DFT results

[r²SCAN] amorphous In-Zn oxide (In:Zn = 1:3), O atom (bonded to 3 Zn at 1.87 to 1.90 Å), defect-free, quenched sample 6 (remark: such values missed their lab check; a learned potential made the glass): nuclear quadrupole coupling constant C_Q of ¹⁷O = 4.19 MHz, quadrupolar asymmetry parameter η_Q = 0.72
[LAK on r²SCAN geometries] non-crystalline In–Ga–Zn oxide with [In]:[Ga]:[Zn] = 3:2:1, O atom (bonded to 3 In and 1 Zn; 3.85 Å from the defect) at an O vacancy holding one H (charge -1; as H on metal; the missing O was bonded to 4 In; nearest metals In at 1.9 Å, In at 2.1 Å, In at 2.4 Å, In at 2.9 Å and Ga at 3.5 Å) (remark: such values missed their lab check; a learned potential made the glass; it may ionize in a larger cell; metals trap two of the electrons, and in HSE06 such forms are almost never as stable as charge +1): nuclear quadrupole coupling constant C_Q of ¹⁷O = 3.06 MHz
[LAK on r²SCAN geometries] a-In-Zn-O (cation ratio In:Zn = 2:1), O atom (bonded to 4 In; 3.28 Å from the defect) at an O vacancy with one H 3.7 Å away (charge -1; as H on metal; the missing O was bonded to 1 In and 2 Zn; the metals nearest to the vacant site are Zn at 1.7 Å, In at 1.8 Å, Zn at 1.8 Å, Zn at 3.0 Å and In at 3.4 Å) (remark: such values missed their lab check; a learned potential made the glass; it may ionize in a larger cell; metals trap two of the electrons, and in HSE06 such forms are almost never as stable as charge +1): nuclear quadrupole coupling constant C_Q of ¹⁷O = -2.19 MHz
[HSE06 on r²SCAN geometries] non-crystalline In–Ga–Zn oxide with [In]:[Ga]:[Zn] = 10:1:1, O atom (bonded to 2 In and 1 Ga at 1.88 to 2.25 Å), defect-free, melt-quenched sample 6 (remark: such values missed their lab check; a learned potential made the glass): nuclear quadrupole coupling constant C_Q of ¹⁷O = 4.74 MHz
[r²SCAN] amorphous In-Ga-Zn oxide (In:Ga:Zn = 4:1:1), O atom (neighbours In at 2.14 Å (which has 5 O), In at 2.20 Å (6 O), In at 2.26 Å (6 O), In at 2.27 Å (5 O); 3.6 Å from the defect) at an O vacancy (charge +2; the missing O was bonded to 3 In; nearest metals In at 2.3 Å, In at 2.4 Å, In at 2.8 Å, In at 3.6 Å and In at 3.6 Å) (remark: such values missed their lab check; a learned potential made the glass; includes a lasting rearrangement of the glass): nuclear quadrupole coupling constant C_Q of ¹⁷O = -1.53 MHz, quadrupolar asymmetry parameter η_Q = 0.56
[HSE06 on r²SCAN geometries] amorphous Ga2O3, O atom (bonded to 3 Ga; 3.15 Å from the defect) at an O vacancy with one H 2.6 Å away (charge -1; as H on metal; the missing O was bonded to 4 Ga; the metals nearest to the vacant site are Ga at 1.5 Å, Ga at 1.8 Å, Ga at 2.3 Å, Ga at 2.3 Å and Ga at 3.3 Å) (remark: such values missed their lab check; a learned potential made the glass; metals trap two of the electrons): nuclear quadrupole coupling constant C_Q of ¹⁷O = 4.57 MHz
[LAK on r²SCAN geometries] a-In-Ga-O (cation ratio In:Ga = 2:1), O atom (bonded to 2 In and 1 Ga; 3.95 Å from the defect) at an O vacancy holding two H (charge 0; as two H on metals; the missing O was bonded to 1 In and 2 Ga; nearest metals Ga at 2.0 Å, Ga at 2.1 Å, In at 2.4 Å, In at 2.9 Å and Ga at 3.6 Å) (remark: such values missed their lab check; a learned potential made the glass): nuclear quadrupole coupling constant C_Q of ¹⁷O = 4.72 MHz
[r²SCAN] amorphous Ga-Zn oxide (Ga:Zn = 2:1), O atom (bonded to 3 Ga at 1.86 to 1.93 Å), defect-free, quenched sample 4 (remark: such values missed their lab check; a learned potential made the glass): nuclear quadrupole coupling constant C_Q of ¹⁷O = 5.86 MHz, quadrupolar asymmetry parameter η_Q = 0.58